interstitial N solute at the symmetric Σ5 (310) grain boundary with tilt axis [001] in CsCl-structure RuAl, boundary loaded with 1.18 solute atoms per nm²; DFT (r2SCAN) (remark: not checked against measurements); segregation energy from the same sort of site in bulk RuAl (negative if bound) (most stable site): -0.66 eV